Ru-doped Σ9 (114)[1-10] symmetric tilt grain boundary of fcc Cu, replacing the most tightly squeezed copper atom, one solute atom for every 1.08 nm² by r²SCAN (remark: this method missed its lab check) -> segregation energy from a substitutional site in bulk Cu (negative if bound) 0.10 eV
Hf at the coincidence-lattice interface between Cu(111) and Si-terminated 3C-SiC(111), solute coverage 1 atom per 0.72 nm², 13:9 coincidence cell, 13.9° rotation, SiC strained -1.4% and -1.4% by RPBE (remark: not checked against measurements; an idealized interface, with no sites tried inside the SiC) -> segregation energy from a substitutional site in bulk Cu (negative if bound) (most stable site) -0.90 eV
Zr at the coincidence interface of Cu(111) with Ta-terminated rock-salt TaN(111), substituting for Cu 1.1 Å from the interface plane, one solute atom per 0.72 nm², matched at 13:9 surface cells, rotated by 13.9°, TaN strained by -2.3% and -2.3% by r²SCAN (remark: not checked against measurements; an idealized interface, with no sites tried inside the TaN; the partner has distorted) -> segregation energy from a substitutional site in bulk Cu (negative if bound) -0.33 eV
Fe at the coincidence interface of Cu(111) with bcc Ta(110), substituting for Cu 1.2 Å from the interface plane, one solute atom per 0.78 nm², matched at 14:10 surface cells, rotated by 10.2°, Ta strained by 3.1% and -2.7% by r²SCAN (remark: not checked against measurements; an idealized interface, with no sites tried inside the Ta) -> segregation energy from a substitutional site in bulk Cu (negative if bound) -0.32 eV
interfacial Br in the Cu(111)/N-TiN(111) coincidence interface (N-terminated TiN), substitution at the most open Cu site, coverage one solute per 0.66 nm², 4 and 3 surface cells matched, relative rotation 30°, TiN strained -2.4% and -2.4% by r²SCAN (remark: not checked against measurements; an idealized interface, with no sites tried inside the TiN) -> segregation energy from a substitutional site in bulk Cu (negative if bound) 0.33 eV
Y at the coincidence-site-lattice (CSL) interface of Cu(111) and trigonal Ta2N(0001) with Ta termination, substitutional solute on the Cu sublattice at 3.3 Å from the interfacial plane, 0.72 nm² per solute, 13:9 supercell matching, rotation 13.9°, in-plane strain in Ta2N of -1.2% and -1.2% by r²SCAN (remark: not checked against measurements; an idealized interface, with no sites tried inside the Ta2N) -> segregation energy from a substitutional site in bulk Cu (negative if bound) 0.15 eV